First-principles data

## amorphous SiO2 with 4.1 OH per nm², MoCl5 adsorbed on a full inhibitor layer of (dimethylamino)dimethyl(3,3,3-trifluoropropyl)silane (bound by SiMe2(C2H4CF3)(NMe2) + H* → SiC5H10F3* + C2H7N; 2.1 per nm²), 1.45 nm² cell
transition-state theory on r2SCAN+rVV10 results
remark: not checked against measurements; one patch of a glass that a learned potential made; the slab has a lower form; with estimated vibrations
Arrhenius activation energy of molecular desorption at 400 °C: 0.48 eV
lg(A/s⁻¹) for desorption of the undissociated molecule, T = 400 °C: 16.5
log10 of the molecular desorption rate constant in s⁻¹ at 250 °C: 11.9
log10 of the molecular desorption rate constant in s⁻¹ at 400 °C: 12.9

## bare W(110), dimethylbis(methylcyclopentadienyl)hafnium adsorbed on a full inhibitor layer of bis(dimethylamino)dimethylsilane (bound by SiMe2(NMe2)2 → SiC4H12N* + C2H6N*; 1.3 per nm²), less one molecule per cell,, 1.48 nm² cell
rev-vdW-DF2//r2SCAN+rVV10 results
remark: not checked against measurements; the inhibitors move aside, over an unknown barrier
energy of molecular adsorption, with negative values meaning bound: -1.51 eV

## Ru (0001), bare, tricarbonyl(trimethylenemethane)ruthenium adsorbed on a full inhibitor layer of butyl(dimethylamino)dimethylsilane (bound by SiMe2(nBu)(NMe2) → SiC8H20N* + ½ H2; 1.9 per nm²), less one molecule per cell,, surface cell area 1.57 nm²
optB88-vdW//r2SCAN+rVV10 results
remark: not checked against measurements
energy of molecular adsorption, with negative values meaning bound: -3.26 eV

## Mo (110), bare, reaction MoCl5 → MoCl4* + Cl* at a full inhibitor layer of (dimethylamino)dimethyl(octyl)silane (bound by SiMe2(nOct)(NMe2) → SiC12H28N* + ½ H2; 2.6 per nm²), surface cell area 1.54 nm²
r2SCAN+rVV10 results
remark: not checked against measurements; a product has no bond to the surface, and might desorb
final-state energy with products adsorbed, relative to reactants at infinite separation: -2.94 eV

## bare TiN(100), reaction Ru(EtCp)2 → C14H17Ru* + H* (by C-H scission, on the surface's metal atoms; Ru(EtCp)2 = bis(ethylcyclopentadienyl)ruthenium) at a full inhibitor layer of diethyl disulfide (bound by Et2S2 → 2 C2H5S*; 2.8 per nm²), 1.78 nm² cell
optB88-vdW//r2SCAN+rVV10 results
remark: not checked against measurements; from a constrained structure, not a true saddle; its electronic state is in doubt
apparent activation energy relative to the separated reactants: 2.12 eV
transition-state energy relative to the adsorbed state: 2.95 eV
transition-state energy difference between the inhibited and uninhibited surfaces (inhibited − uninhibited, each at its best site): 1.91 eV

## Cl-covered m-HfO₂(1̄11) (terminal: 2.3 nm⁻², bridging: 6.9 nm⁻²), aniline adsorbed, surface cell area 1.31 nm²
HSE06-D3(BJ)//r2SCAN+rVV10 results
remark: not checked against measurements; includes the strain of a crowded layer
energy of molecular adsorption, with negative values meaning bound: -0.76 eV

## Cu (111), bare, dicobalt hexacarbonyl tert-butylacetylene adsorbed on a full inhibitor layer of aniline (bound by aniline → C6H6N* + ½ H2; 5.4 per nm²), less one molecule per cell,, 1.48 nm² surface unit cell, gas-phase pressure of 10 Pa
transition-state theory on r2SCAN+rVV10 results
remark: not checked against measurements; with estimated vibrations
log₁₀ of the equilibrium fractional surface coverage of the undissociated molecule at 250 °C, reactions excluded: -8.3

## amorphous Si₃N₄, surface groups: 4.3 NH₂/nm² + 4.3 NH/nm², reaction N-H* + Ru(EtCp)(dmpd) → N-Ru(dmpd)* + EtCpH (Ru(EtCp)(dmpd) = (2,4-dimethylpentadienyl)(ethylcyclopentadienyl)ruthenium) at a full inhibitor layer of acetic acid (bound by AcOH + NH2* → C2H3O2* + NH3; 4.3 per nm²), 1.16 nm² surface unit cell, gas-phase pressure of 10 Pa
transition-state theory on ωB97M-V//r2SCAN+rVV10 results
remark: not checked against measurements; a spectator ligand has slipped on or left its metal; its edge-sharing tetrahedra may be unusually reactive; one patch of a glass that a learned potential made; the slab has a lower form; with estimated vibrations
common logarithm of the net per-site reaction rate in s⁻¹ at 150 °C, competition from other reactions ignored: -35.7
common logarithm of the net per-site reaction rate in s⁻¹ at 250 °C, competition from other reactions ignored: -29.3
common logarithm of the net per-site reaction rate in s⁻¹ at 350 °C, competition from other reactions ignored: -24.9